DFT results

gaseous V(NMe2)4⁺, singlet, cation of: tetrakis(dimethylamido)vanadium
functional: ωB97X-D3(BJ)
zero-point energy EZP: 9.047 eV

vacancy-compensated Ca-doped Pca2₁ ZrO₂, Ca on 9.38% of cation sites and vacancies on 4.69% of O sites, fully relaxed, single Zr₂₉Ca₃O₆₁ SQS
functional: r2SCAN+rVV10
remark: the polar phase is strongly distorted
effective coordination of Ca atoms: 6.5
mean Ca bond length: 2.329 Å
effective coordination of Zr atoms: 6.4
mean Zr bond length: 2.135 Å
effective coordination of O atoms: 3.3
mean O bond length: 2.146 Å

a stack of pseudomorphic In0.5Al0.5As on In0.5Ga0.5As(001), interface 1
functional: r2SCAN
remark: the alloy is an ordered stand-in; not checked against measurements
conduction band offset (CBM of In0.5Al0.5As less that of In0.5Ga0.5As): 0.66 eV

zinc blende GaAs, oxygen incorporated on the arsenic sublattice (O_As), O relaxes away from the ideal site, net defect charge -1, phonon scattering by carriers not included
functional: PBEsol (partly with r2SCAN force constants) + T-matrix and Boltzmann transport
remark: the same calculation in r2SCAN missed its lab check on dopants that give free carriers; the defect's scattering is probably a little low; from a small supercell, whose images affect the defect strongly; rough, as an atom is too loosely held to be harmonic
critical defect concentration for a 10% drop in κL at 300 K: 2.5e+18 cm⁻³
critical defect concentration for a 50% drop in κL at 300 K: 4.1e+19 cm⁻³

the gas-phase reaction TiCp(OMe)3 + HF → TiCpF(OMe)2 + MeOH
functional: transition-state theory on ωB97M-V//PBE0-D3(BJ)
remark: not checked against measurements; the reactants first form a complex; the barrier from the reactants' complex may be much higher
log10 of the pseudo-first-order rate constant in s⁻¹ at 100 Pa of co-reactant and 200 °C: 3.2
log10 of the pseudo-first-order rate constant in s⁻¹ at 100 Pa of co-reactant and 300 °C: 3.0
log10 of the pseudo-first-order rate constant in s⁻¹ at 100 Pa of co-reactant and 400 °C: 2.8

hydroxylated monoclinic HfO2(-111), with 2.3 terminal OH and 2.3 bridging OH per nm², F atom (bonded to Hf of the surface; accepting an H bond from O) of reacted XeF2 (split into Xe (on Hf) and 2 × F (on Hf)), coverage 0.76 per nm²
functional: PBEsol ΔSCF on r2SCAN+rVV10 geometries
remark: not checked against measurements; other products may be lower
ΔEB(F 1s) relative to Xe-bonded F in XeF₂ gas: -1.71 eV

clean (110) surface of tungsten, reaction HfI4 → HfI3* + I* at a full inhibitor layer of acetic acid (bound by AcOH → C2H3O2* + ½ H2; 7.4 per nm²), surface cell area 1.48 nm², p = 10 Pa
functional: transition-state theory on rev-vdW-DF2//r2SCAN+rVV10
remark: not checked against measurements; from a constrained structure, not a true saddle; the final products' energy is unknown; with estimated vibrations
log10 of the net turnover frequency in s⁻¹ at 150 °C, neglecting competing reactions: -49.4
log10 of the net turnover frequency in s⁻¹ at 250 °C, neglecting competing reactions: -40.4
log10 of the net turnover frequency in s⁻¹ at 350 °C, neglecting competing reactions: -34.2

gas-phase dissociation SiCl3(Me-amd) → SiCl2(Me-amd) + Cl, Me-amd: N,N'-dimethylacetamidinato
functional: PBE0-D3(BJ)//ωB97X-D3(BJ)
remark: not checked against measurements
bond cleavage energy at 0 K: 4.51 eV

a-GaZnO (Ga:Zn = 1:5), Zn atom (neighbours O at 1.96, 1.99, 2.13 and 2.22 Å; H at 1.86 Å; nearest metal Zn at 2.77 Å; 1.86 Å from the defect) at an O vacancy holding one H (charge 0; as H on metal; the missing O was bonded to 4 Zn; nearest metals Zn at 1.9 Å, Zn at 1.9 Å, Zn at 1.9 Å, Zn at 2.7 Å and Zn at 2.9 Å)
functional: HSE06 on r2SCAN geometries
remark: a learned potential made the glass; it may ionize in a larger cell; this form is never the stable one in HSE06
s-orbital spin population in the atom's PAW sphere: 0.008 electrons
p-projected spin density integrated over the atomic PAW sphere: 0.008 electrons
d-orbital spin population in the atom's PAW sphere: 0.003 electrons

amorphous 1:1:2 indium-gallium-zinc oxide, O atom (bonded to 2 Ga and 2 Zn; to 1 In, 1 Ga and 1 Zn without the defect; 1.94 Å from the defect) at an O vacancy (charge +2; the missing O was bonded to 2 Ga and 1 Zn; nearest metals Zn at 1.9 Å, Ga at 2.2 Å, Zn at 2.5 Å, Zn at 2.6 Å and Ga at 2.9 Å)
functional: HSE06 on r2SCAN geometries
remark: such values missed their lab check; a learned potential made the glass; includes a lasting rearrangement of the glass
¹⁷O quadrupolar coupling constant C_Q: 3.96 MHz

cubic Sc₂O₃, migration of the carbon interstitial, path: the lowest for long-range travel, charge +4
functional: HSE06
remark: a rival form or path lies close; not checked against measurements
ΔP_min, lowest principal value of the transition-state elastic dipole tensor less the orientational average of the ground-state one (P > 0 for expansion): -9.0 eV
middle principal value of the elastic dipole difference between the transition state and the orientational average of the ground state, positive for expansion: 2.7 eV
largest principal value of the saddle-point elastic dipole tensor relative to the orientationally averaged ground-state dipole tensor (positive for lattice expansion): 3.4 eV

Cu native-oxide surrogate, Cu₂O(100) with 5.6 bridging OH per square nanometer, reaction O-H* + MoO2Br2 → O-MoOBr2(OH)*, surface cell area 1.43 nm², p = 10 Pa
functional: transition-state theory on HSE06-D3(BJ)//r2SCAN+rVV10
remark: r2SCAN+rVV10 missed its lab check on sticking probabilities; an electron probably moves on adsorption; with estimated vibrations
base-10 logarithm of the unimolecular rate constant from the adsorbed state in s⁻¹ at 250 °C: 0.7

O-vacancy defect near the interface of an amorphous SiO₂ film on amorphous InGaZnO₄ (model #2), at a depth of 1.3 Å in amorphous InGaZnO₄ from interface 2, with 2 In and 1 Zn nearest neighbors
functional: HSE06
remark: one site in one model; one charge is only metastable; the glass itself may hold the carrier; a lower structure may be missing; this method missed its lab check; includes rebonding
mass-weighted atomic displacement on charge capture or emission, ΔQ (+2/0): 21.1 amu^½ Å

InP:Mg (F-43m, [Mg] = 1.2×10²¹ cm⁻³, 6.25% of the In sublattice), periodically repeated neutral impurity, at the pure host's r2SCAN+rVV10 lattice constants, SOC not included
functional: HSE06 on r2SCAN geometries
remark: this method missed its lab check
calculated carrier-induced bandgap shift at matched hole density (undoped host, uniform neutralising background): -0.009 eV
shift of the absorption edge to higher energy in the dopant-free host with the same number of holes in jellium: 0.531 eV
optical mass m_opt with the acceptors replaced by host atoms and jellium at the same hole count: 0.523 m_0
unscreened plasma energy of the pristine host with as many holes and a uniform compensating background charge: 1.80 eV

a-InGaZnO₄ (cooling rate 270 K/ps), O atom (bonded to 3 In and 1 Zn; 2.98 Å from the defect) at interstitial H (charge -1; as a hydroxyl; nearest metals Zn at 2.6 Å, Zn at 2.7 Å, Zn at 2.8 Å, In at 2.9 Å and In at 3.3 Å)
functional: r2SCAN
remark: such values missed their lab check; a learned potential made the glass; metals trap two of the electrons, and in HSE06 such forms are almost never as stable as charge +1; includes a lasting rearrangement of the glass
¹⁷O quadrupolar coupling constant C_Q: -1.84 MHz
EFG asymmetry parameter η: 0.89

zinc blende GaP, germanium incorporated on the phosphorus sublattice (Ge_P), net charge -1 per defect, number density 1 x 10^20/cm^3, scattering by free charge carriers excluded
functional: r2SCAN + T-matrix and Boltzmann transport
remark: this method missed its lab check on dopants that give free carriers; the defect's scattering is probably a little low
average phonon-defect scattering rate at 0.5 THz: 0.0044 ns⁻¹
average phonon-defect scattering rate at 1 THz: 0.086 ns⁻¹
average phonon-defect scattering rate at 1.5 THz: 0.66 ns⁻¹
average phonon-defect scattering rate at 2 THz: 5.1 ns⁻¹
average phonon-defect scattering rate at 3 THz: 48 ns⁻¹